Computed values

We ran GGA-PBEsol on Hf$_3$Ge$_2$ (#127) and found that its volume per atom is 18.3 A^3/atom.
We ran DFT-LDA on TaNbWVO$_8$ (#6) and found that its volume per atom is 10.8 A^3/atom.
We ran GGA-PBE on Ga$_2$AlSb$_3$ (#156) and found that its volume per atom is 30.1 A^3/atom.
When Ti$_4$FeCo$_3$ (#229) is calculated with GGA-PBEsol, the volume per atom is 12.6 A^3/atom.